Calculated properties

According to PBEsol, cubic BiGaO3 has an E_f of -1.46 eV per atom.